Simulation summary

Ta2HfMgO8 (No. 3), point defect V_Ta (q = 0) (site 1 of 2), calculated in a cell of 24 atoms; DFT-PBE; net magnetic moment of the simulation cell (spin only): 5.002 μB; largest single-site spin moment (m_max): 0.762 μB
AlScBr2Cl4 (No. 2); PW91 (remark: doubtful: it includes the strain energy of another functional's geometry); ScAlCl6–ScAlBr6 mixing energy (R-3 endmembers as reference): 8.668 meV/atom
FeOCl (No. 59), 2D slab, 2-layer-thick film; DFT-r2SCAN (remark: not the ground state); magnetic moment: 1.67 μB/atom
MoSe2 (P21/m), sheet, 1 layer; DFT (LDA) (remark: doubtful: the k-mesh, or the interpolation on it, may be too coarse); WF: 5.33 eV; vs experimental value: MoSe2 (phase not stated): work function = 4.3 eV (monolayer, 298 K, n-type, transferred onto graphene on SiC, Kelvin probe microscopy)
ordered W0.5Mo0.5S0.5Se1.5 (No. 156), point defect V_W (q = 0), 24-atom supercell, referenced to the pure elements; r2SCAN+D3(BJ); formation energy: 5.04 eV
PdLi (No. 187), point defect V_Pd (q = 0), in the lithium-rich limit, using a cell of 36 atoms; rSCAN (remark: doubtful: it includes the strain energy of another functional's geometry); formation energy: 0.99 eV
TaWC2 (P-6m2); DFT-PBEsol; DOS within ~0.4 eV of EF: 0.486 states/eV per atom
ordered LiTa0.5Nb0.5O3 (No. 146); DFT-PBE (remark: doubtful: it includes the strain energy of another functional's geometry); LiNbO3–LiTaO3 mixing energy (R3c endmembers as reference): 1.896 meV/atom